First-principles data

| Compound | Symmetry | System | Method | Remark | Result |
|---|---|---|---|---|---|
| Ba3Hf2ZrO9 | P-3m1 | - | DFT (PBEsol) | - | density 7.654 g/cm^3; average nearest-neighbor distance ⟨dNN⟩ 2.258 Å; a-axis length 5.900 Å; lattice constant c 7.226 Å; ⟨dNN⟩ (Zr site, 6-fold coordination) 2.089 Å |
| intermetallic Au2Cu2In3Sn | Pmm2 | (010) biaxial strain, ε = +1% | DFT (PBE) | doubtful | DOS within ~0.2 eV of EF 0.314 states/eV per atom; strain energy 0.163 meV/atom |
| tantalum niobium carbide TaNb3C4 | Pmm2 | cell parameters taken from TaNb3N4 | DFT (PBE) | - | computed band gap 0.00 eV |
| PbSiGe2 | P-4m2 | on the lattice of SnSiGe2 | DFT (PBE) | - | average nearest-neighbor distance ⟨dNN⟩ 2.501 Å; ⟨dNN⟩ (Pb site, 4-fold coordination) 2.676 Å |
| tungsten molybdenum oxide WMoO6 | Imma | (001) biaxial strain, ε = +3% | r2SCAN meta-GGA | - | computed band gap 0.40 eV |
| lanthanum iron silicide LaFeSi | P4/nmm | -3% uniaxial strain parallel to [001] | r2SCAN meta-GGA | - | lowest zone-centre optic mode frequency (negative when imaginary) 97.48 cm^-1 |
| intermetallic AuBe | Pm-3m | - | PET-OMat-S (machine-learned potential) | - | bulk modulus B0 138 GPa |
| Bi2Te3-type indium(III) telluride | - | cell parameters taken from Sb2Te3 | PBE+D3(BJ) | - | average nearest-neighbor distance ⟨dNN⟩ 2.960 Å; ⟨dNN⟩ (In site, 6-fold coordination) 3.037 Å |
| Mg3PAs | Pmm2 | (010) biaxial strain, ε = -1.5% | DFT-LDA | - | strain energy 3.501 meV/atom; average in-plane normal stress (+ tensile, − compressive) -1.688 GPa |
| intermetallic InSn | P63/mmc | (11-20) biaxial strain, ε = -0.5% | DFT-LDA | doubtful | DOS within ~0.2 eV of EF 0.555 states/eV per atom; mean magnitude of the group velocity on the Fermi surface 10.61 10⁵ m/s |
| In4BrClI2 | Cm | at a pressure of 1.5 GPa | r2SCAN meta-GGA | - | computed smallest valence-to-conduction band gap at the same k-point 1.302 eV |
| tin tungsten molybdenum sulfide Sn2WMoS8 | Pmm2 | (100) biaxial strain, ε = -4.5% | r²SCAN+rVV10 | - | DOS within ~0.4 eV of EF 0.298 states/eV per atom |